Computed values

Crystal & Symmetry & System & Theory & Remark & Maximum zone-center phonon frequency (no LO-TO splitting) [cm⁻¹] \\
\hline
NZr & Fm3̄m & keeping the TiN lattice & DFT (PBEsol) & without LO-TO splitting & 744 \\